Simulation summary

a-SiO₂ with an OH site density of 4.1 sites/nm², reaction O-H* + SiH3Me → O-SiH2Me* + H2 (SiH3Me = methylsilane), 1.45 nm² supercell
functional: optB88-vdW//r2SCAN+rVV10
remark: r2SCAN+rVV10 missed its lab check on barriers; one patch of a glass that a learned potential made; the slab has a lower form
activation barrier from the adsorbed state: 1.56 eV
saddle-point energy relative to the isolated reactants: 0.91 eV

bare Mo(110), C atom (bonded to 3 H and N; one of 9 alike) of intact adsorbed Ta(NMe2)5, coverage 0.89 per nm²
functional: RPBE ΔSCF on r2SCAN+rVV10 geometries
remark: its lab check passed, but had no case like this; partly dissociated, with a bond stretched by over 18%; at best metastable, as a reacted form is lower
C 1s XPS peak position on a Fermi-referenced binding-energy scale calibrated with one measured line: 285.43 eV

alpha-Ga2O3 in R-3c, Mg on Ga's site, charge -1, no free-carrier scattering, 1e20 defects/cm³, averaged over directions
functional: HSE06 (partly with r2SCAN force constants) + T-matrix and Boltzmann transport
remark: the same calculation in r2SCAN missed its lab check on dopants that give free carriers
κ_lat at room temperature with the defects modeled as pure mass disorder: 14.4 W/m·K

polar orthorhombic ZrO₂ with Ti substituting for 6.25% of the cations, film orientation (001), biaxial strain +3%, one Zr₃₀Ti₂O₆₄ SQS, switching path: uniform, polar ↔ spacer layer swap
functional: r2SCAN+rVV10
remark: this method missed its lab check; the path passes a structure below both polar states; real films switch at far lower fields
forward-switching intrinsic E_c, from the steepest gradient of the energy–polarization path: 25.9 MV/cm
intrinsic E_c from the steepest slope of the path (backward): 24.2 MV/cm